formula; symmetry; case; method; remark; result
NH/TiN(111) (1 ML, bulk-continuation N sites); -; "C atom (bonded to 3 F and C; C-F 1.35 to 1.36 Å, C-C 1.49 Å) of intact adsorbed hexafluoroacetylacetone (enol), coverage 1.08 per nm²"; r2SCAN+rVV10; "an idealized termination; a bond of the surface opens"; height z (z = 0 at the top heavy atom of the adsorbate-free surface) 3.4 Å
reaction Ru(EtCp)(dmpd)(g) + CH3OH(g) → Ru(s) + Hdmpd(g) + EtCpH(g) + HCHO(g); -; EtCpH: 1-ethylcyclopentadiene, Hdmpd: 2,4-dimethyl-1,3-pentadiene, dmpd: 2,4-dimethylpentadienyl; ωB97M-V with measured sublimation enthalpies; this method missed its lab check; enthalpy change of the reaction at 298 K 0.29 eV
AlV2C; #194; Zn diffusion via vacancies, on Al's site, paired with a vacancy of Al; optB86b-vdW on r2SCAN geometries; not checked against measurements; binding energy of the solute–vacancy pair (positive values mean binding) -0.05 eV
cubic TiSrO3; -; vanadium incorporated on the Sr sublattice; r2SCAN with HSE06 band edges; "less sure for a partly filled d or f shell; the host's gap is unsure; this method missed its lab check"; "(+/0) charge transition level above the VBM 2.83 eV; (+/0) charge transition level below the CBM 0.50 eV"
an S vacancy with added F near the interface of amorphous SiO2 on monolayer MoS2; -; 1.5 Å into the monolayer MoS2 from interface 1; HSE06+D3(BJ); "one site in one model; this method missed its lab check"; "trap level E_t(+1/0) measured from E_V of the MoS2 monolayer 1.06 eV; trap level E_t(0/-1) measured from E_V of the MoS2 monolayer 1.95 eV"
Si0.5Ge0.5(100)-2×1 with one H saturating the dangling bond of each dimer atom; -; "etch step (*Si)SiH3 → *SiH + SiH2(g) (SiH2 leaving; once the site has reacted with 2 H2), at the Si that starts bonded to H at 1.48, H at 1.49, H at 1.49 and Si at 2.35 Å, whose 1.48 Å bond breaks, whose 2.35 Å bond breaks, 1.22 nm² cell"; r2SCAN+rVV10; "may include the relief of strain in an etched pit; one random arrangement of the alloy"; length of the newly formed Si–H bond in the product 1.48 Å
HBr adsorbed on fluorinated monoclinic ZrO2(001), with 7.5 bridging F per nm²; -; coverage 0.93 per nm², intact; RPBE-D3//r2SCAN+rVV10; "not checked against measurements; at best metastable, as a reacted form is lower in r2SCAN+rVV10"; electronic adsorption energy ΔE_ads, exothermic negative -0.40 eV
clean C54-TiSi2(001) slab; -; "surface Ti atom (bonded to 8 Si, and to Cl of the adsorbate; 0.1 Å above the adsorbate-free surface's top heavy atom; one of 4 alike) beside reacted GeCl4 (split into Ge (on Si) and 4 × Cl (on Ti)), coverage 0.64 per nm²"; PBEsol ΔSCF on r2SCAN+rVV10 geometries; "its lab check passed, but had no case like this; the thin slab distorts; the surface is metastable, as it has a lower form; other products may be lower"; Ti 2p3/2 CLS relative to the substrate component 0.81 eV
alpha-Al2O3; R-3c; Zr on Al's site next to interstitial H, charge +1, spin 1/2, about C1 symmetry, nucleus: Zr with 1 H at 1.93 Å and 6 O at 1.99 to 2.14 Å, part of the defect, 1.93 Å from the atom with the most spin; DD-PBE0 on HSE06 geometries; this charge is never the stable one; "quadrupolar coupling constant of ⁹¹Zr -5.03 MHz; site spin magnetisation (Voronoi-cell integration) 0.108 electrons"
amorphous In-Zn-O with In:Zn = 1:2; -; 48 Zn atoms, defect-free, quenched sample 4; r2SCAN with semicore states; "such values missed their lab check; a learned potential made the glass"; "mean absolute ⁶⁷Zn NQCC (C_Q) over all Zn nuclei 21.1 MHz; mean absolute ⁶⁷Zn quadrupolar coupling constant C_Q over the 38 sites coordinated by 4 O atoms 19.9 MHz; mean absolute ⁶⁷Zn quadrupolar coupling constant C_Q over the 8 sites coordinated by 5 O atoms 19.3 MHz"
amorphous In-Ga-O with In:Ga = 2:1; -; "In atom (bonded to 6 O; 2.63 Å from the defect) at interstitial H (charge -1; as a hydroxyl; nearest metals In at 2.6 Å, In at 2.6 Å, In at 2.8 Å, In at 2.9 Å and In at 3.3 Å)"; r²SCAN; "not checked against measurements; a learned potential made the glass; metals trap two of the electrons, and in HSE06 such forms are almost never as stable as charge +1; without the cell's charged background, about 0.2 eV higher per unit of positive charge; with the core hole its sign may differ"; "ΔE_B(In 1s, initial state) with respect to the pristine-film In average 0.17 eV; initial-state chemical shift of the In 1s XPS binding energy from the same atom's defect-free value 0.20 eV"
amorphous Ga-Zn-O with Ga:Zn = 1:2; -; "O atom (bonded to 1 Ga and 2 Zn; 2.76 Å from the defect) at an O vacancy holding two H (charge +2; as one H on metal and a hydroxyl; the missing O was bonded to 1 Ga and 3 Zn; nearest metals Ga at 1.7 Å, Zn at 2.1 Å, Zn at 2.3 Å, Zn at 2.9 Å and Ga at 3.4 Å)"; LAK on r2SCAN geometries; "such values missed their lab check; a learned potential made the glass"; ¹⁷O C_Q 2.98 MHz
amorphous phase of In-Ga-Zn-O with 2:3:1 cation stoichiometry; -; "O atom (bonded to 1 In and 2 Ga; 3.21 Å from the defect) at an O vacancy with one H 3.0 Å away (charge -1; as H on metal; the missing O was bonded to 2 Ga and 1 Zn; the metals nearest to the vacant site are Zn at 1.8 Å, In at 2.0 Å, In at 2.5 Å, Ga at 3.3 Å and Ga at 3.5 Å)"; r²SCAN; "such values missed their lab check; a learned potential made the glass; metals trap two of the electrons, and in HSE06 such forms are almost never as stable as charge +1; includes a lasting rearrangement of the glass"; "¹⁷O C_Q 4.34 MHz; EFG asymmetry parameter η 0.77"
amorphous In-Zn-O with In:Zn = 2:1; -; In atom (bonded to 6 O at 2.13 to 2.35 Å) (the higher in coupling of 2 such), defect-free, quenched sample 3; LAK on r2SCAN geometries; "such values missed their lab check, which had only other elements; a learned potential made the glass"; quadrupole coupling constant C_Q of ¹¹⁵In -81 MHz
α-cristobalite SiO2(101) with 4.9 single silanols per nm²; -; "reaction O-Sb(OEt)2* + H2S → O-Sb(OEt)(SH)* + EtOH (co-reactant's ligand exchange; following O-H* + Sb(OEt)3 → O-Sb(OEt)2* + EtOH; the grafted Sb is bonded to one O of the surface), 1.63 nm² cell"; r2SCAN+rVV10; -; "zero-point energy correction to the activation energy from the adsorbed state -0.01 eV; ZPE correction to the apparent activation barrier, measured from the separated reactants 0.05 eV; zero-point correction to E_ads before reaction 0.06 eV; ZPE(separated products) − ZPE(separated reactants) 0.09 eV"
bromine-covered silicon (001) 2×1 surface; -; neutral Ga atom on Si's site, 2.36 nm² cell; RPBE//r2SCAN+rVV10; r2SCAN+rVV10 missed its lab check; "E_seg(9→6), negative = favourable -0.02 eV; E_seg (layer 9 → layer 1), with that site's Br released as ½ Br2(g), negative if favorable 0.49 eV"